Simulation summary

Compound	Space group	Functional	Result	measured
cubic La₂₁V₈C₁₂Bi₇	Fm3̄m, No. 225	r2SCAN	nearest neighbours (V–C) 2.01 Å; nearest neighbours (La–C) 2.57 Å; nearest neighbours (La–Bi) 3.46 Å	-
6H-rubidium nickel fluoride	-	r2SCAN+U	bulk over shear modulus 1.89; longitudinal sound speed 4.97 km/s; transverse sound speed 2.77 km/s; mean sound speed 3.08 km/s; Debye temperature 380 K; minimum lattice thermal conductivity 1.0 W/(m K)	Debye temperature 325 K (single crystal, calorimetric, low temperature, lattice part after subtracting calculated spin-wave specific heat, ac calorimetry)
orthorhombic K₂NaCdCl₅	Cmc2₁, No. 36	r2SCAN+rVV10 shifted to the HSE06 gap	refractive index at 589 nm (along a) 1.68; refractive index at 589 nm (along b) 1.68; refractive index at 589 nm (along c) 1.66	-
Ba2MoN3	Cmce	r2SCAN	mean Bader charge (Ba) 1.37 e; mean Bader charge (Mo) 1.91 e; mean Bader charge (N) -1.55 e	-
orthorhombic Y₄Cu₃Zn	Pmmm, No. 47	r2SCAN	width of hyperbolic range 0.00 eV; mean interband ε2 from 800 to 2500 nm 31	-
orthorhombic AuInZrS₃	Cmcm, No. 63	r2SCAN shifted to the HSE06 gap	theoretical onset above band gap 0.26 eV; onset of direct absorption at 10 per μm 1.03 eV; direct absorption at 589 nm 55 per μm; efficiency of an ideal solar cell 0.5 μm thick by direct absorption 16.3 %	-
tetragonal Hf₂PtAl₂	P4/mbm, No. 127	r2SCAN	states at the Fermi level per eV per atom of its element (Hf 5d) 0.50; states at the Fermi level per eV per atom of its element (Pt 5d) 0.096; states at the Fermi level per eV per atom of its element (Al 3p) 0.18	-
monoclinic KIr(PO₄)₂	C2/m, No. 12	HSE06	sizes of the largest moments within atomic spheres (Ir) 0.84 μB	-